First-principles data

* ordered Ge0.0625Si0.9375 (P3m1, #156), shear strain of +2.4% between the [0001] and [11-20] directions: GFN1-xTB (tight binding) (remark: doubtful: the gap is so narrow that the bands may be inverted) reciprocal of the direction-averaged inverse hole effective mass 0.372 m₀
* ordered Ge0.5Si0.5O2 (I4_1md, #109), uniaxial strain ε = -0.5% along [110]: revPBE+D3(BJ) reciprocal of the direction-averaged inverse hole effective mass 1.338 m₀
* matlockite (PbFCl), at p = 6 GPa: r2SCAN+rVV10 reciprocal of the direction-averaged inverse hole effective mass 0.819 m₀
* Li2SnF6 (P-31m), +0.5% uniaxial strain along [11-20]: PW91 (remark: doubtful) reciprocal of the direction-averaged inverse hole effective mass 2.574 m₀
* CuSbCl4 (C2/m, #12): DFT-LDA (remark: doubtful) reciprocal of the direction-averaged inverse hole effective mass 1.589 m₀
* SnPtS4 (P2/m, #10): DFT-LDA reciprocal of the direction-averaged inverse hole effective mass 0.465 m₀
* YIn4N5 (I4/m, #87), (001)-plane biaxial strain: +0.75%: DFT-LDA reciprocal of the direction-averaged inverse hole effective mass 0.544 m₀
* Au8O3S (P-42m, #111), (001)-plane biaxial strain: +1.6%, cell clamped out of plane: PW91 reciprocal of the direction-averaged inverse hole effective mass 0.308 m₀
* ordered W0.25Mo0.75Te2 (Pmm2, #25): DFT-LDA reciprocal of the direction-averaged inverse hole effective mass 1.306 m₀, G_Hill 39.65 GPa, Young's modulus (Voigt–Reuss–Hill average) 95.29 GPa, Poisson's ratio νH in the Hill approximation 0.202
* ordered ZnS0.5Se0.5 (P3m1, #156), (0001)-plane biaxial strain: +2%: DFT (PBEsol) reciprocal of the direction-averaged inverse hole effective mass 0.325 m₀, E(ε) − E(0) 6.774 meV/atom, mean in-plane normal stress in the tension-positive convention 2.673 GPa
* Sn3SiO8 (Immm): DFT (PBE) reciprocal of the direction-averaged inverse hole effective mass 1.411 m₀, G_Hill 71.83 GPa, Young's modulus (Voigt–Reuss–Hill average) 189.6 GPa
* SnSi4C5 (R3m), +2% biaxial strain in the (10-10) plane: GFN1-xTB (tight binding) reciprocal of the direction-averaged inverse hole effective mass 1.004 m₀, E(ε) − E(0) 12.09 meV/atom, mean in-plane normal stress in the tension-positive convention 8.086 GPa
* Cd2InAl3O8 (Cm, #8), (001)-plane biaxial strain: +4.5%: DFT (PBEsol) reciprocal of the direction-averaged inverse hole effective mass 2.144 m₀, E(ε) − E(0) 31.97 meV/atom, mean in-plane normal stress in the tension-positive convention 9.867 GPa
* ordered GeS0.25Se0.75 (Pm, #6), (001)-plane biaxial strain: -0.8%: rev-vdW-DF2 reciprocal of the direction-averaged inverse hole effective mass 0.368 m₀, E(ε) − E(0) 1.029 meV/atom, mean in-plane normal stress in the tension-positive convention -0.820 GPa
* InGa3Se3S (P3m1), at 1 GPa: PBE+D3(BJ) reciprocal of the direction-averaged inverse hole effective mass 0.222 m₀
* ordered InSe0.75S0.25 (P3m1, #156): PBE+D3(BJ) reciprocal of the direction-averaged inverse hole effective mass 0.151 m₀
* Zn2CdTe3 (Cmc21): DFT-LDA reciprocal of the direction-averaged inverse hole effective mass 0.177 m₀
* AlBN2 (R3m, #160), (0001)-plane biaxial strain: -1%: TPSS (remark: doubtful) reciprocal of the direction-averaged inverse hole effective mass 0.685 m₀
* Ba3SrTa2O9 (P6_3/mmc, #194): SCAN reciprocal of the direction-averaged inverse hole effective mass 2.631 m₀
* Li2AsBiO6 (R3, #146): mBJ (remark: doubtful) reciprocal of the direction-averaged inverse hole effective mass 3.229 m₀
* BiSb3S6 (Cm, #8): PBE+D3(BJ) reciprocal of the direction-averaged inverse hole effective mass 0.354 m₀
* Al3PN2 (Cmc2_1, #36), uniaxial strain ε = -4.5% along [001]: DFT-LDA (remark: doubtful) reciprocal of the direction-averaged inverse hole effective mass 0.911 m₀
* thortveitite-type Mg2As2O7 (C2/m), -2% uniaxial strain along [100]: r2SCAN meta-GGA reciprocal of the direction-averaged inverse hole effective mass 1.475 m₀, E(ε) − E(0) 1.927 meV/atom, uniaxial stress (tension positive) -2.362 GPa
* MgZnSSe (P3m1, #156), (0001)-plane biaxial strain: +1.2%: DFT (PBE) reciprocal of the direction-averaged inverse hole effective mass 0.365 m₀, E(ε) − E(0) 2.333 meV/atom, mean in-plane normal stress in the tension-positive convention 1.167 GPa